First-principles data

GaGe2ScTe5 (P3m1, #156) by rVV10 -> density of states within about 0.4 eV of the Fermi level 0.390 states/eV per atom
NbS3SeW (Pmm2, #25) by AM05 -> density of states within about 0.4 eV of the Fermi level 0.414 states/eV per atom
intermetallic IrCuAl4 (R-3m, #166) by GGA-PBEsol -> density of states within about 0.4 eV of the Fermi level 0.360 states/eV per atom
titanium tungsten carbide (Ti3W3C5) (Cm, #8) by r²SCAN -> density of states within about 0.4 eV of the Fermi level 0.341 states/eV per atom
GeNi2Pt2Si3 (I4mm, #107) by GGA-PBEsol (remark: doubtful: the average over energy may be far from the value at the Fermi level itself, and can even change the other way) -> density of states within about 0.4 eV of the Fermi level 0.255 states/eV per atom
magnesium nickel boride (Mg3Ni20B6) (Fm-3m, #225), Co substitutional on Ni (Co_Ni) (14-fold site), 1 in 20 by GGA-PBEsol (remark: doubtful) -> density of states within about 0.4 eV of the Fermi level 0.771 states/eV per atom, spin polarisation near the Fermi level -12.12 %
hafnium titanium carbide (Hf4TiC5) (R-3m, #166), neutral Ti vacancy (V_Ti), 40-atom cell by vdW-DF-C09 -> density of states within about 0.4 eV of the Fermi level 0.252 states/eV per atom
intermetallic NbRu3Al2 (Cmmm, #65) by GGA-PBEsol -> density of states within about 0.4 eV of the Fermi level 0.395 states/eV per atom